Simulation summary

| Compound | Case | Functional | Result |
|---|---|---|---|
| wolframite-type nickel molybdate | (001) surface, terminated by O over O | r2SCAN+U | E_SS − E_V (filled surface states) 0.12 eV; directionally averaged tensile surface stress -0.6 N/m |
| bismuthinite (bismuth(III) sulfide) | point defect Cl_S, Wyckoff position 4c at (0.21, 0.25, 0.31), growth conditions giving the defect its lowest formation energy | r2SCAN+rVV10 with HSE06 band edges | formation energy with the Fermi level at midgap -0.37 eV |